Task: estimate the r2SCAN + transition-state theory result for oxygen vacancy, amorphous InGaZnO$_4$, 270 K/ps cooling (168-atom cell, configuration 2) (remark: a learned potential made the glass; not checked against measurements; corrected for the glass's own relaxation).
Answer: log10 of the defect diffusion coefficient in cm²/s at 100 °C, with the Fermi level at the CBM and trapping at charge 0 -18.9, log10 of the defect diffusion coefficient in cm²/s at 200 °C, with the Fermi level at the CBM and trapping at charge 0 -15.1, log10 of the defect diffusion coefficient in cm²/s at 300 °C, with the Fermi level at the CBM and trapping at charge 0 -12.5 and log10 of the defect diffusion coefficient in cm²/s at 400 °C, with the Fermi level at the CBM and trapping at charge 0 -10.7